DFT results

Calculations on monoclinic BiSrO₃ in P2₁/c (+3% (001) biaxial strain) with r2SCAN meta-GGA (remark: doubtful) yield a harmonic mean of the directional hole effective masses of 0.924 m_0. Calculations on tetragonal Sn₃Pb₂BaO₉ in P4/mmm (+4.5% uniaxial strain parallel to [110]) with DFT (PBEsol) (remark: doubtful) yield a harmonic mean of the directional hole effective masses of 1.387 m_0. With DFT-LDA, we obtain for orthorhombic Pb₄SSe₃ in Pmm2 (remark: doubtful: the gap is so narrow that the bands may be inverted) a harmonic mean of the directional hole effective masses of 0.111 m_0. Calculations on tetragonal HgLiNaTe₂ in P4̄m2 with AM05 yield a harmonic mean of the directional hole effective masses of 0.216 m_0, a shear modulus (VRH average) of 10.68 GPa, a VRH Young's modulus of 28.97 GPa, a second-order elastic constant C11 of 50.56 GPa and a second-order elastic constant C12 of 21.89 GPa. Calculations on rhombohedral Zn₂SeTe in R3m with r2SCAN meta-GGA yield a harmonic mean of the directional hole effective masses of 0.244 m_0, a shear modulus (VRH average) of 27.11 GPa, a VRH Young's modulus of 70.05 GPa, a second-order elastic constant C11 of 97.88 GPa and a second-order elastic constant C12 of 37.18 GPa. With DFT (PBEsol), we obtain for monoclinic Al₄SeS₃ in Pm a harmonic mean of the directional hole effective masses of 0.860 m_0. With r2SCAN meta-GGA, we obtain for monoclinic PtSnS₄ in P2/m a harmonic mean of the directional hole effective masses of 0.528 m_0. With DFT (PBEsol), we obtain for rhombohedral TaInK₄Cl₁₂ in R3̄m (remark: doubtful) a harmonic mean of the directional hole effective masses of 1.606 m_0. With r2SCAN meta-GGA, we obtain for rhombohedral In₂Li₂RbCs₃Br₁₂ in R3m a harmonic mean of the directional hole effective masses of 1.289 m_0. With DFT (PBEsol), we obtain for tetragonal Zr₃Sr₂BaO₉ in P4/mmm (remark: doubtful) a harmonic mean of the directional hole effective masses of 1.262 m_0. With DFT (PBE), we obtain for rhombohedral Cd₆PbS₇ in R3m (remark: doubtful) a harmonic mean of the directional hole effective masses of 1.896 m_0. With rev-vdW-DF2, we obtain for monoclinic Ge₄Se₃Te in Pm (-1% (001) biaxial strain) (remark: doubtful: the gap is so narrow that the bands may be inverted) a harmonic mean of the directional hole effective masses of 0.275 m_0. With DFT (PBEsol), we obtain for rhombohedral Mg₅SeTe₄ in R3m a harmonic mean of the directional hole effective masses of 0.461 m_0. With DFT (PBEsol), we obtain for monoclinic HgAgAsS₃ in Cc (-3% (001) biaxial strain) (remark: doubtful) a harmonic mean of the directional hole effective masses of 0.750 m_0. With vdW-DF-cx, we obtain for HfSi5N8 in Pm a harmonic mean of the directional hole effective masses of 1.184 m_0. Calculations on orthorhombic AlGaN₂ in Pmc2₁ (-2% uniaxial strain parallel to [010]) with DFT (PBEsol) yield a harmonic mean of the directional hole effective masses of 0.663 m_0, an E_strained − E_unstrained of 4.067 meV/atom and a σ (uniaxial, tension positive) of -5.915 GPa.